- 2×1-reconstructed Si(100) with each dimer atom terminated by one H, reaction Si-H* + MoO2Cl2 → Si-MoO2Cl* + HCl (ligand exchange on a hydrogen-ended surface), lateral cell area of 1.18 nm²: HSE06-D3(BJ)//r2SCAN+rVV10 with a ωB97M-V cluster correction (remark: not checked against measurements) reactant adsorption energy (negative if bound) -0.60 eV, ΔE_rxn from the separated reactants to the separated products 0.41 eV, energy change from separated reactants to products still adsorbed on the surface 0.15 eV, product desorption energy 0.25 eV
- hydroxylated α-quartz SiO2(0001) (9.7 geminal silanols/nm²), etch step (*O)SiF3 + MeOH(g) → *OH + SiF3(OCH3)(g) (MeOH breaking the last Si-O back bond; once the site has reacted with 1 HF), 1.44 nm² slab model: HSE06-D3(BJ)//r2SCAN+rVV10 with a CCSD(T) cluster correction (remark: not checked against measurements) E_ads of the reactant (negative if bound) -0.56 eV, ΔE (separated reactants → separated products) 0.31 eV, relative energy of the adsorbed product state (separated reactants = 0) -0.02 eV
- clean Si(001)-2×1, reaction SiH3CH3(g) → SiH2CH3* + H* (dissociative adsorption; SiH2CH3 goes to the Ge atom and H to the Si atom) at the two atoms of one dimer (bare Si and bare Ge), 2.36 nm² cell: rev-vdW-DF2//r2SCAN+rVV10 (remark: not checked against measurements) reactant adsorption energy (negative if bound) -0.59 eV, E(product) − E(separated reactants) -1.76 eV
- β-Si3N4(0001) slab capped with 6.0 NH2/nm² and 6.0 NH/nm², etch step (*N)SnF3 + HF(g) → *NH + SnF4(g) (HF breaking the last Sn-N back bond; once the site has reacted with 2 HF; Sn in place of the reacting Si atom; the site also has a dative bond to *NH; the site also has a dative bond to *NH2), 1.50 nm² slab model: HSE06-D3(BJ)//r2SCAN+rVV10 (remark: not checked against measurements) E_ads of the reactant (negative if bound) -0.71 eV, ΔE (separated reactants → separated products) 1.47 eV, ΔE_rxn (separated reactants → separated products, best site found) 1.33 eV, relative energy of the adsorbed product state (separated reactants = 0) -1.18 eV, desorption energy of the gas-phase product 2.64 eV
- Ge(100)-(2×1), with one SH and one H on each dimer, and every SH on the same side of the row, reaction S-H* + Hf(NMe2)4 → S-Hf(NMe2)3* + HNMe2 (first ligand exchange), 1.28 nm² cell: RPBE//r2SCAN+rVV10 (remark: not checked against measurements; the reference surface relaxed to a lower form) reactant adsorption energy (negative if bound) 0.59 eV, ΔE_rxn from the separated reactants to the separated products -0.35 eV, energy change from separated reactants to products still adsorbed on the surface 0.19 eV, product desorption energy -0.54 eV
- bilayer-stepped 4H-SiC(0001), otherwise H-saturated, reaction H(g) + F* → HF(g) (abstraction by a radical) at a surface C atom at a step's edge, H on an adjacent C, 2.62 nm² surface cell: rev-vdW-DF2//r2SCAN+rVV10 (remark: not checked against measurements) reactant adsorption energy (negative if bound) -0.07 eV, ΔE_rxn from the separated reactants to the separated products -1.80 eV, energy change from separated reactants to products still adsorbed on the surface -1.97 eV, product desorption energy 0.18 eV
- clean Si(001)-(2×1) surface, reaction SiH3CH3(g) → SiH2CH3* + H* (dissociative adsorption; SiH2CH3 goes to the Si atom and H to the Ga atom) at the two atoms of one dimer (bare Si and bare Ga), lateral cell area of 2.36 nm²: rev-vdW-DF2//r2SCAN+rVV10 (remark: not checked against measurements) reactant adsorption energy (negative if bound) -0.48 eV, E(product) − E(separated reactants) -1.23 eV